First-principles data

diffusion of the Al self-interstitial along the coincidence interface of Al3Sc(111) with Ti-terminated TiN(111), matched at 1:4 surface cells, rotated by 0°, TiN strained by -3.4% and -3.4% by RPBE (remark: the same calculation in r2SCAN missed its lab check; an idealized interface) -> segregation energy of the defect from the Al3Sc lattice interior (negative = trapped at the boundary) -0.58 eV